{"formula": "Pd2CoNiO4", "sg": "C2/m", "xc": "r2SCAN", "magnetic moment [μB/atom]": 0.1}